DFT results

Formula, Space group, Case, Method, Remark, γ_surf [J/m^2]
Pd4AgSn, C2/m, "(100) surface, 12.6 Å film", HSE06, doubtful: it includes the strain energy of another functional's geometry, 1.31
AlGa₄N₂P₃(112̄0) slab, R3m, 5.4 Å thin film, HSE06, doubtful: it includes the strain energy of another functional's geometry, 0.71
Ca₆GePd₂(101̄0) slab, P6̄2m, 6.7 Å thin film, optB88-vdW, doubtful: it includes the strain energy of another functional's geometry, 0.69
InPdTb(101̄0) slab, P6̄2m, 6.6 Å thin film, PBEsol, -, 1.36
Cs₃O₄Pt(100) slab, I4/mmm, 16.8 Å thin film, HSE06, doubtful: it includes the strain energy of another functional's geometry, 0.30
Ga₄NP₃(112̄0) slab, P3m1, 5.5 Å thin film, r2SCAN, -, 0.70
NaHS, R3m, "(11-20) surface, 19.9 Å film", HSE06, -, 0.24
OPb₂Ti₆(101̄0) slab, P3̄m1, 5.1 Å thin film, LDA, doubtful: it includes the strain energy of another functional's geometry, 1.62
Cl₅Cs₂Ni(100) slab, I4mm, 18.0 Å thin film, vdW-DF2, doubtful: it includes the strain energy of another functional's geometry, 0.20
In₂Rh₂Sn(101̄0) slab, P3̄m1, 11.5 Å thin film, HISS+SOC, doubtful: it includes the strain energy of another functional's geometry, 1.49
Ir₂NiPd(112̄0) slab, R3̄m, 6.7 Å thin film, PBEsol, -, 2.77
Ir₂P₂Y(100) slab, P4/nmm, 4.1 Å thin film, PET-MAD-S 1.6 (machine-learned potential), -, 1.33